Simulation summary

With rev-vdW-DF2, we obtain for IrH(PF3)2(ads) → Ir(PF3)2(ads) + H(ads) on the Ir(111) surface (remark: this method missed its lab check) an activation barrier from the adsorbed reactant of 0.15 eV. With r2SCAN+rVV10//rev-vdW-DF2, we obtain for NH3(ads) → NH2(ads) + H(ads) on the Co(0001) surface (remark: the same calculation in rev-vdW-DF2 missed its lab check) an activation barrier from the adsorbed reactant of 1.14 eV and an energy of the transition state relative to the gas-phase reactant of 0.16 eV.